Relaxed structures from a DFT study of interstitial Ni at the Si core of the Frank partial of vacancy type in SiC (P63mc)

They can include metastable forms and reference structures, such as a clean host or a free molecule. Learned potentials proposed many of the starting structures, and made any amorphous part.

The defect in the perfect supercell (C384NiSi384), relaxed in r2SCAN:
769
Lattice="15.992 -20.1532 0 15.992 20.1532 0 0 0 12.3107" pbc="T T T"
C 17.772 -15.714 0.005
Si 15.986 -15.11 0.009
C 10.659 -13.225 0
C 15.991 -13.222 0.002
C 21.326 -13.223 0.002
Si 14.213 -12.591 0.001
Si 19.548 -12.591 0.001
C 8.884 -10.701 0
C 14.214 -10.698 0
C 19.547 -10.698 0
Si 10.66 -10.076 0
Si 15.992 -10.075 0
Si 21.324 -10.076 0
C 10.661 -8.188 0
C 15.992 -8.187 0
C 21.323 -8.188 0
Si 7.108 -7.56 0
Si 12.438 -7.557 0
Si 17.769 -7.556 0
Si 23.1 -7.557 0
C 7.11 -5.665 0.001
C 12.439 -5.662 0
C 17.769 -5.662 0
C 23.099 -5.663 0
Si 5.333 -5.044 0
Si 10.662 -5.039 0
Si 15.992 -5.039 0
Si 21.322 -5.039 0
Si 26.652 -5.041 0.001
C 5.335 -3.156 0.001
C 10.663 -3.151 0
C 15.992 -3.15 0
C 21.322 -3.151 0
C 26.651 -3.152 0.001
Si 3.558 -2.533 0.004
Si 8.886 -2.52 0
Si 14.216 -2.519 0
Si 19.545 -2.519 0
Si 24.875 -2.52 0
C 3.571 -0.638 0.015
C 8.888 -0.625 0.001
C 14.216 -0.625 0
C 19.545 -0.625 0
C 24.873 -0.625 0
C 30.186 -0.637 0.006
Si 5.344 0.001 0.005
Si 10.664 -0.001 0
Si 15.992 -0.001 0
Si 21.321 -0.001 0
Si 26.649 -0.001 0.001
C 5.35 1.89 0.006
C 10.666 1.888 0.001
C 15.992 1.887 0
C 21.32 1.887 0
C 26.644 1.888 0.003
Si 7.121 2.52 0.004
Si 12.441 2.518 0
Si 17.769 2.518 0
Si 23.096 2.519 0
Si 28.417 2.521 0.008
C 7.114 4.415 0.002
C 12.44 4.413 0
C 17.769 4.413 0
C 23.098 4.413 0
C 28.427 4.417 0.001
Si 5.338 5.043 0.001
Si 10.664 5.037 0.001
Si 15.992 5.036 0
Si 21.321 5.037 0
Si 26.65 5.039 0.001
C 10.662 6.926 0
C 15.992 6.924 0
C 21.322 6.925 0
Si 8.886 7.558 0
Si 14.215 7.555 0
Si 19.545 7.555 0
Si 24.875 7.558 0
C 14.215 9.45 0
C 19.546 9.45 0
C 8.885 9.452 0
Si 10.662 10.075 0
Si 15.992 10.072 0
Si 21.323 10.073 0.001
C 10.661 11.963 0
C 15.992 11.96 0.001
C 21.324 11.961 0.001
Si 12.438 12.592 0.001
Si 17.769 12.59 0.001
C 12.437 14.486 0.001
C 17.769 14.483 0.001
Si 15.99 15.102 0.003
C 15.989 16.986 0.005
Si 14.21 17.62 0.001
C 15.943 -18.232 0.081
Si 17.803 -17.586 0.057
Si 15.96 20.107 0.053
C 15.095 -15.729 1.55
Si 13.321 -15.11 1.543
Si 18.662 -15.102 1.546
C 13.323 -13.222 1.54
C 18.66 -13.218 1.542
Si 11.547 -12.593 1.539
Si 16.88 -12.591 1.54
C 11.548 -10.699 1.539
C 16.881 -10.697 1.539
C 22.212 -10.699 1.54
Si 7.995 -10.078 1.539
Si 13.326 -10.075 1.539
Si 18.658 -10.075 1.539
C 7.996 -8.19 1.539
C 13.326 -8.187 1.539
C 18.657 -8.187 1.539
C 23.988 -8.189 1.539
Si 9.773 -7.558 1.539
Si 15.103 -7.556 1.539
Si 20.434 -7.557 1.539
Si 25.765 -7.559 1.539
C 9.774 -5.663 1.539
C 15.104 -5.662 1.539
C 20.434 -5.662 1.539
C 25.764 -5.664 1.539
Si 7.997 -5.04 1.539
Si 13.327 -5.039 1.539
Si 18.657 -5.039 1.539
Si 23.987 -5.04 1.539
C 2.667 -3.159 1.541
C 7.999 -3.152 1.539
C 13.328 -3.15 1.539
C 18.657 -3.15 1.539
C 23.987 -3.151 1.539
C 29.315 -3.156 1.541
Si 6.222 -2.522 1.54
Si 11.551 -2.52 1.539
Si 16.881 -2.519 1.539
Si 22.21 -2.52 1.539
Si 27.539 -2.521 1.54
C 6.227 -0.626 1.542
C 11.552 -0.625 1.539
C 16.88 -0.625 1.539
C 22.209 -0.625 1.539
C 27.534 -0.626 1.542
Si 2.667 -0.003 1.54
Si 8.002 -0.001 1.541
Si 13.328 -0.001 1.539
Si 18.657 -0.001 1.539
Si 23.985 -0.001 1.539
Si 29.307 0.002 1.546
C 8.005 1.888 1.542
C 13.329 1.887 1.539
C 18.656 1.887 1.539
C 23.982 1.887 1.54
C 29.302 1.891 1.549
Si 4.457 2.52 1.543
Si 9.78 2.519 1.541
Si 15.105 2.518 1.539
Si 20.432 2.518 1.539
Si 25.758 2.519 1.541
C 4.445 4.417 1.539
C 9.777 4.414 1.54
C 15.104 4.413 1.539
C 20.433 4.413 1.539
C 25.761 4.414 1.539
Si 8 5.039 1.54
Si 13.328 5.037 1.539
Si 18.657 5.036 1.539
Si 23.985 5.037 1.539
C 7.998 6.927 1.54
C 13.327 6.925 1.539
C 18.657 6.925 1.539
C 23.986 6.926 1.539
Si 6.221 7.56 1.54
Si 11.551 7.556 1.539
Si 16.88 7.555 1.539
Si 22.21 7.556 1.539
C 16.881 9.449 1.539
C 11.55 9.45 1.539
C 22.211 9.45 1.539
Si 7.997 10.076 1.539
Si 13.326 10.073 1.539
Si 18.657 10.073 1.539
C 13.326 11.961 1.54
C 18.658 11.961 1.54
Si 15.102 12.59 1.54
Si 20.435 12.592 1.539
C 15.101 14.482 1.542
C 20.436 14.486 1.539
Si 13.325 15.109 1.541
Si 18.658 15.106 1.54
Si 16.882 17.62 1.543
Si 15.085 -17.623 1.564
C 0.894 -0.638 1.558
C 2.68 1.885 1.559
Si 15.99 -20.151 3.086
C 15.988 -18.262 3.088
Si 17.767 -17.633 3.086
C 17.768 -15.736 3.078
Si 15.989 -15.109 3.081
C 10.659 -13.225 3.078
C 15.993 -13.221 3.079
C 21.325 -13.225 3.078
Si 14.214 -12.593 3.078
Si 19.548 -12.591 3.079
C 8.884 -10.701 3.078
C 14.215 -10.698 3.078
C 19.547 -10.697 3.079
Si 10.66 -10.076 3.078
Si 15.992 -10.075 3.078
Si 21.324 -10.075 3.078
C 10.661 -8.188 3.078
C 15.992 -8.187 3.078
C 21.323 -8.187 3.078
Si 7.108 -7.559 3.078
Si 12.438 -7.557 3.078
Si 17.769 -7.556 3.078
Si 23.1 -7.557 3.078
C 7.108 -5.664 3.078
C 12.439 -5.663 3.078
C 17.769 -5.662 3.078
C 23.099 -5.663 3.078
Si 5.331 -5.041 3.078
Si 10.662 -5.039 3.078
Si 15.992 -5.039 3.078
Si 21.322 -5.039 3.078
Si 26.652 -5.041 3.078
C 5.332 -3.152 3.078
C 10.663 -3.151 3.078
C 15.992 -3.15 3.078
C 21.322 -3.151 3.078
C 26.651 -3.152 3.079
Si 3.555 -2.522 3.079
Si 8.887 -2.52 3.078
Si 14.216 -2.52 3.078
Si 19.545 -2.519 3.078
Si 24.874 -2.52 3.078
C 3.557 -0.627 3.078
C 8.889 -0.626 3.079
C 14.216 -0.625 3.078
C 19.544 -0.625 3.078
C 24.871 -0.625 3.079
C 30.205 -0.625 3.079
Si 5.335 -0.002 3.079
Si 10.665 -0.001 3.079
Si 15.992 -0.001 3.078
Si 21.32 -0.001 3.078
Si 26.647 -0.001 3.079
C 5.339 1.887 3.081
C 10.667 1.887 3.079
C 15.993 1.887 3.078
C 21.319 1.887 3.078
C 26.643 1.888 3.081
Si 7.115 2.519 3.08
Si 12.442 2.518 3.078
Si 17.769 2.518 3.078
Si 23.095 2.519 3.078
Si 28.417 2.521 3.082
C 7.111 4.414 3.078
C 12.441 4.413 3.078
C 17.769 4.412 3.078
C 23.097 4.413 3.078
C 28.424 4.416 3.08
Si 5.334 5.039 3.079
Si 10.664 5.037 3.078
Si 15.992 5.036 3.078
Si 21.321 5.037 3.078
Si 26.648 5.039 3.079
C 10.663 6.926 3.078
C 15.992 6.924 3.078
C 21.322 6.925 3.078
Si 8.886 7.558 3.078
Si 14.216 7.555 3.078
Si 19.545 7.556 3.078
Si 24.875 7.558 3.078
C 14.215 9.45 3.078
C 19.546 9.45 3.078
C 8.885 9.452 3.078
Si 10.662 10.075 3.078
Si 15.992 10.072 3.078
Si 21.322 10.074 3.078
C 10.661 11.963 3.078
C 15.992 11.96 3.079
C 21.323 11.962 3.078
Si 12.438 12.593 3.078
Si 17.769 12.591 3.078
C 12.436 14.487 3.079
C 17.768 14.486 3.079
Si 15.99 15.108 3.079
C 15.99 16.996 3.08
Si 14.214 17.631 3.078
Si 15.098 -17.631 4.617
C 15.1 -15.735 4.617
Si 13.323 -15.113 4.617
Si 18.658 -15.113 4.617
C 13.325 -13.224 4.617
C 18.659 -13.224 4.617
Si 11.548 -12.594 4.617
Si 16.882 -12.591 4.617
C 11.549 -10.7 4.617
C 16.881 -10.697 4.617
C 22.212 -10.7 4.617
Si 7.995 -10.078 4.617
Si 13.326 -10.076 4.617
Si 18.658 -10.074 4.617
C 7.996 -8.189 4.617
C 13.326 -8.187 4.617
C 18.657 -8.186 4.617
C 23.988 -8.189 4.617
Si 9.773 -7.558 4.617
Si 15.103 -7.556 4.617
Si 20.434 -7.556 4.617
Si 25.765 -7.559 4.617
C 9.774 -5.663 4.617
C 15.104 -5.662 4.617
C 20.434 -5.662 4.617
C 25.763 -5.664 4.617
Si 7.997 -5.04 4.617
Si 13.327 -5.039 4.617
Si 18.657 -5.038 4.617
Si 23.987 -5.04 4.617
C 2.665 -3.153 4.617
C 7.998 -3.152 4.617
C 13.328 -3.151 4.617
C 18.657 -3.15 4.617
C 23.986 -3.151 4.617
C 29.317 -3.152 4.617
Si 6.221 -2.521 4.617
Si 11.551 -2.52 4.617
Si 16.88 -2.519 4.617
Si 22.209 -2.52 4.617
Si 27.54 -2.52 4.617
C 0.889 -0.627 4.617
C 6.223 -0.626 4.617
C 11.553 -0.625 4.617
C 16.88 -0.625 4.617
C 22.207 -0.625 4.617
C 27.538 -0.625 4.617
Si 2.667 -0.002 4.617
Si 8 -0.002 4.617
Si 13.329 -0.001 4.617
Si 18.657 -0.001 4.617
Si 23.983 -0.001 4.617
Si 29.314 0.001 4.617
C 2.668 1.888 4.617
C 8.003 1.887 4.617
C 13.33 1.887 4.617
C 18.656 1.887 4.617
C 23.981 1.887 4.617
C 29.311 1.89 4.617
Si 4.446 2.519 4.617
Si 9.778 2.519 4.617
Si 15.105 2.518 4.617
Si 20.432 2.518 4.617
Si 25.755 2.52 4.617
C 4.444 4.415 4.617
C 9.776 4.413 4.617
C 15.105 4.413 4.617
C 20.433 4.413 4.617
C 25.76 4.415 4.617
Si 7.999 5.038 4.617
Si 13.328 5.036 4.617
Si 18.657 5.036 4.617
Si 23.984 5.038 4.617
C 7.998 6.927 4.617
C 13.328 6.925 4.617
C 18.657 6.924 4.617
C 23.986 6.926 4.617
Si 6.221 7.559 4.617
Si 11.551 7.556 4.617
Si 16.881 7.555 4.617
Si 22.21 7.557 4.617
C 16.881 9.449 4.617
C 11.55 9.451 4.617
C 22.211 9.451 4.617
Si 7.997 10.076 4.617
Si 13.327 10.073 4.617
Si 18.657 10.073 4.617
C 13.326 11.961 4.617
C 18.658 11.961 4.617
Si 15.103 12.591 4.617
Si 20.434 12.593 4.617
C 15.102 14.485 4.617
C 20.434 14.488 4.617
Si 13.325 15.111 4.617
Si 18.657 15.111 4.617
Si 16.88 17.63 4.617
Si 15.99 -20.151 6.148
C 15.988 -18.262 6.146
Si 17.767 -17.633 6.147
C 17.768 -15.736 6.155
Si 15.989 -15.109 6.152
C 10.659 -13.225 6.155
C 15.993 -13.221 6.154
C 21.325 -13.225 6.155
Si 14.214 -12.593 6.155
Si 19.548 -12.591 6.154
C 8.884 -10.701 6.155
C 14.215 -10.698 6.155
C 19.547 -10.697 6.155
Si 10.66 -10.076 6.155
Si 15.992 -10.075 6.155
Si 21.324 -10.075 6.155
C 10.661 -8.188 6.155
C 15.992 -8.187 6.155
C 21.323 -8.187 6.155
Si 7.108 -7.559 6.155
Si 12.438 -7.557 6.155
Si 17.769 -7.556 6.155
Si 23.1 -7.557 6.155
C 7.108 -5.664 6.155
C 12.439 -5.663 6.155
C 17.769 -5.662 6.156
C 23.099 -5.663 6.156
Si 5.331 -5.041 6.156
Si 10.662 -5.039 6.155
Si 15.992 -5.039 6.156
Si 21.322 -5.039 6.156
Si 26.652 -5.041 6.155
C 5.332 -3.152 6.155
C 10.663 -3.151 6.155
C 15.992 -3.15 6.156
C 21.322 -3.151 6.156
C 26.651 -3.152 6.155
Si 3.555 -2.522 6.155
Si 8.887 -2.52 6.155
Si 14.216 -2.52 6.156
Si 19.545 -2.519 6.156
Si 24.874 -2.52 6.155
C 3.557 -0.627 6.155
C 8.889 -0.626 6.155
C 14.216 -0.625 6.156
C 19.544 -0.625 6.156
C 24.871 -0.625 6.155
C 30.205 -0.625 6.155
Si 5.335 -0.002 6.155
Si 10.665 -0.001 6.155
Si 15.992 -0.001 6.156
Si 21.32 -0.001 6.156
Si 26.647 -0.001 6.154
C 5.339 1.888 6.153
C 10.667 1.887 6.155
C 15.993 1.887 6.156
C 21.319 1.887 6.156
C 26.643 1.888 6.153
Si 7.115 2.519 6.154
Si 12.442 2.518 6.155
Si 17.769 2.518 6.156
Si 23.095 2.519 6.155
Si 28.418 2.521 6.151
C 7.111 4.414 6.155
C 12.441 4.413 6.155
C 17.769 4.412 6.156
C 23.097 4.413 6.156
C 28.424 4.416 6.154
Si 5.334 5.039 6.155
Si 10.664 5.037 6.155
Si 15.992 5.036 6.156
Si 21.321 5.037 6.156
Si 26.648 5.039 6.155
C 10.663 6.926 6.155
C 15.992 6.924 6.156
C 21.322 6.925 6.155
Si 8.886 7.558 6.155
Si 14.216 7.555 6.155
Si 19.545 7.556 6.155
Si 24.875 7.558 6.155
C 14.215 9.45 6.155
C 19.546 9.45 6.155
C 8.885 9.452 6.155
Si 10.662 10.075 6.155
Si 15.992 10.072 6.155
Si 21.322 10.074 6.155
C 10.661 11.963 6.155
C 15.992 11.96 6.155
C 21.323 11.962 6.155
Si 12.438 12.593 6.155
Si 17.769 12.591 6.155
C 12.436 14.487 6.155
C 17.768 14.486 6.155
Si 15.99 15.108 6.154
C 15.99 16.996 6.154
Si 14.214 17.631 6.155
Si 15.085 -17.622 7.67
C 15.095 -15.729 7.684
Si 13.321 -15.11 7.691
Si 18.662 -15.102 7.687
C 13.323 -13.222 7.694
C 18.66 -13.218 7.692
Si 11.547 -12.593 7.694
Si 16.881 -12.591 7.693
C 11.548 -10.699 7.694
C 16.881 -10.697 7.694
C 22.212 -10.699 7.694
Si 7.995 -10.078 7.694
Si 13.326 -10.075 7.694
Si 18.658 -10.075 7.694
C 7.996 -8.19 7.694
C 13.326 -8.187 7.694
C 18.657 -8.187 7.694
C 23.988 -8.188 7.694
Si 9.773 -7.558 7.694
Si 15.103 -7.556 7.694
Si 20.434 -7.557 7.694
Si 25.765 -7.559 7.694
C 9.774 -5.663 7.694
C 15.104 -5.662 7.694
C 20.434 -5.662 7.694
C 25.764 -5.664 7.694
Si 7.997 -5.04 7.694
Si 13.327 -5.039 7.694
Si 18.657 -5.039 7.694
Si 23.987 -5.04 7.694
C 2.667 -3.159 7.692
C 7.998 -3.152 7.694
C 13.328 -3.15 7.694
C 18.657 -3.15 7.695
C 23.987 -3.151 7.694
C 29.315 -3.156 7.692
Si 6.222 -2.521 7.694
Si 11.551 -2.52 7.694
Si 16.881 -2.519 7.694
Si 22.21 -2.52 7.694
Si 27.539 -2.521 7.693
C 0.894 -0.638 7.676
C 6.227 -0.626 7.691
C 11.552 -0.625 7.694
C 16.88 -0.625 7.695
C 22.209 -0.625 7.694
C 27.534 -0.626 7.692
Si 2.667 -0.003 7.693
Si 8.002 -0.001 7.692
Si 13.328 -0.001 7.694
Si 18.657 -0.001 7.695
Si 23.985 -0.001 7.694
Si 29.307 0.002 7.688
C 2.68 1.885 7.674
C 8.005 1.888 7.691
C 13.329 1.887 7.694
C 18.656 1.887 7.695
C 23.982 1.887 7.694
C 29.303 1.891 7.685
Si 4.456 2.52 7.691
Si 9.779 2.519 7.693
Si 15.105 2.518 7.694
Si 20.432 2.518 7.695
Si 25.757 2.519 7.693
C 4.445 4.417 7.694
C 9.777 4.414 7.694
C 15.104 4.413 7.694
C 20.433 4.413 7.695
C 25.761 4.414 7.694
Si 8 5.039 7.693
Si 13.328 5.037 7.694
Si 18.657 5.036 7.695
Si 23.985 5.037 7.694
C 7.998 6.927 7.694
C 13.327 6.925 7.694
C 18.657 6.925 7.694
C 23.986 6.926 7.694
Si 6.221 7.56 7.693
Si 11.55 7.556 7.694
Si 16.88 7.555 7.694
Si 22.21 7.556 7.694
C 16.881 9.449 7.694
C 11.55 9.45 7.694
C 22.211 9.45 7.694
Si 7.997 10.076 7.694
Si 13.326 10.073 7.694
Si 18.657 10.073 7.694
C 13.326 11.961 7.694
C 18.658 11.961 7.694
Si 15.103 12.59 7.693
Si 20.435 12.592 7.694
C 15.101 14.482 7.692
C 20.436 14.486 7.694
Si 13.325 15.109 7.693
Si 18.658 15.107 7.694
Si 16.882 17.62 7.691
C 15.944 -18.233 9.153
Si 17.804 -17.585 9.177
C 17.772 -15.714 9.228
Si 15.986 -15.109 9.225
C 10.659 -13.225 9.233
C 15.991 -13.221 9.231
C 21.326 -13.222 9.232
Si 14.213 -12.591 9.232
Si 19.548 -12.591 9.233
C 8.884 -10.701 9.233
C 14.214 -10.698 9.233
C 19.547 -10.698 9.233
Si 10.66 -10.076 9.233
Si 15.992 -10.075 9.233
Si 21.324 -10.076 9.233
C 10.661 -8.188 9.233
C 15.992 -8.187 9.233
C 21.323 -8.188 9.233
Si 7.108 -7.56 9.233
Si 12.438 -7.557 9.233
Si 17.769 -7.556 9.233
Si 23.1 -7.557 9.233
C 7.11 -5.665 9.233
C 12.439 -5.662 9.233
C 17.769 -5.662 9.233
C 23.099 -5.663 9.233
Si 5.333 -5.044 9.233
Si 10.662 -5.039 9.233
Si 15.992 -5.039 9.233
Si 21.322 -5.039 9.233
Si 26.652 -5.041 9.233
C 5.335 -3.156 9.233
C 10.663 -3.151 9.233
C 15.992 -3.15 9.233
C 21.322 -3.151 9.233
C 26.651 -3.152 9.233
Si 3.557 -2.533 9.23
Si 8.886 -2.52 9.233
Si 14.216 -2.519 9.233
Si 19.545 -2.519 9.233
Si 24.875 -2.52 9.233
C 3.571 -0.638 9.219
C 8.888 -0.625 9.233
C 14.216 -0.625 9.233
C 19.545 -0.625 9.233
C 24.873 -0.625 9.233
C 30.185 -0.637 9.227
Si 5.344 0.001 9.229
Si 10.664 -0.001 9.233
Si 15.992 -0.001 9.233
Si 21.321 -0.001 9.233
Si 26.649 -0.002 9.233
C 5.35 1.89 9.228
C 10.665 1.887 9.233
C 15.992 1.887 9.233
C 21.32 1.887 9.233
C 26.644 1.888 9.231
Si 7.121 2.52 9.229
Si 12.441 2.518 9.233
Si 17.769 2.518 9.233
Si 23.096 2.519 9.233
Si 28.417 2.52 9.226
C 7.114 4.415 9.232
C 12.44 4.413 9.233
C 17.769 4.413 9.233
C 23.098 4.413 9.233
C 28.427 4.417 9.232
Si 5.338 5.043 9.232
Si 10.664 5.037 9.233
Si 15.992 5.036 9.233
Si 21.321 5.037 9.233
Si 26.65 5.039 9.233
C 10.662 6.926 9.233
C 15.992 6.924 9.233
C 21.322 6.925 9.233
Si 8.886 7.557 9.233
Si 14.215 7.555 9.233
Si 19.545 7.555 9.233
Si 24.875 7.558 9.233
C 14.215 9.45 9.233
C 19.546 9.45 9.233
C 8.885 9.452 9.233
Si 10.662 10.075 9.233
Si 15.992 10.072 9.233
Si 21.323 10.073 9.233
C 10.661 11.963 9.233
C 15.992 11.96 9.233
C 21.324 11.961 9.233
Si 12.438 12.592 9.233
Si 17.769 12.59 9.233
C 12.437 14.486 9.232
C 17.769 14.483 9.233
Si 15.99 15.102 9.23
C 15.989 16.986 9.229
Si 14.209 17.62 9.233
Si 15.96 20.106 9.18
Ni 16.882 -18.873 10.775
Si 15.035 -17.586 10.772
C 15.097 -15.714 10.772
Si 13.317 -15.103 10.772
Si 18.669 -15.11 10.772
C 13.322 -13.219 10.772
C 18.661 -13.222 10.772
Si 11.546 -12.592 10.772
Si 16.881 -12.594 10.772
C 11.548 -10.698 10.772
C 16.881 -10.699 10.772
C 22.212 -10.699 10.772
Si 7.995 -10.078 10.772
Si 13.326 -10.075 10.772
Si 18.658 -10.075 10.772
C 7.996 -8.19 10.772
C 13.326 -8.187 10.772
C 18.657 -8.187 10.772
C 23.988 -8.189 10.772
Si 9.773 -7.558 10.772
Si 15.103 -7.556 10.772
Si 20.434 -7.557 10.772
Si 25.765 -7.559 10.772
C 9.774 -5.663 10.772
C 15.104 -5.662 10.772
C 20.434 -5.662 10.772
C 25.764 -5.664 10.772
Si 7.997 -5.041 10.772
Si 13.327 -5.039 10.772
Si 18.657 -5.039 10.772
Si 23.987 -5.04 10.772
C 2.671 -3.167 10.772
C 7.998 -3.152 10.772
C 13.328 -3.15 10.772
C 18.657 -3.15 10.772
C 23.987 -3.151 10.772
C 29.315 -3.159 10.772
Si 6.221 -2.522 10.772
Si 11.551 -2.52 10.772
Si 16.881 -2.519 10.772
Si 22.21 -2.52 10.772
Si 27.539 -2.522 10.772
C 0.888 -0.717 10.771
C 6.224 -0.625 10.772
C 11.552 -0.625 10.772
C 16.88 -0.625 10.772
C 22.209 -0.625 10.772
C 27.538 -0.626 10.772
Si 2.73 -0.047 10.773
Si 8.001 -0.001 10.772
Si 13.328 -0.001 10.772
Si 18.657 -0.001 10.772
Si 23.985 -0.001 10.772
Si 29.314 -0.003 10.772
C 2.763 1.921 10.771
C 8.004 1.889 10.772
C 13.329 1.887 10.772
C 18.656 1.887 10.772
C 23.984 1.887 10.772
C 29.291 1.885 10.772
Si 4.478 2.53 10.773
Si 9.779 2.519 10.772
Si 15.105 2.518 10.772
Si 20.433 2.518 10.772
Si 25.76 2.519 10.772
C 4.458 4.423 10.772
C 9.777 4.414 10.772
C 15.104 4.413 10.772
C 20.433 4.413 10.772
C 25.762 4.414 10.772
Si 8 5.039 10.772
Si 13.328 5.037 10.772
Si 18.657 5.036 10.772
Si 23.986 5.037 10.772
C 7.998 6.927 10.772
C 13.327 6.925 10.772
C 18.657 6.925 10.772
C 23.987 6.926 10.772
Si 6.221 7.559 10.772
Si 11.55 7.556 10.772
Si 16.88 7.555 10.772
Si 22.21 7.556 10.772
C 16.88 9.449 10.772
C 11.55 9.45 10.772
C 22.211 9.45 10.772
Si 7.997 10.076 10.772
Si 13.326 10.073 10.772
Si 18.657 10.072 10.772
C 13.326 11.961 10.772
C 18.658 11.96 10.772
Si 15.103 12.59 10.772
Si 20.436 12.59 10.772
C 15.102 14.483 10.772
C 20.438 14.483 10.772
Si 13.325 15.107 10.772
Si 18.661 15.102 10.772
Si 16.881 17.599 10.772
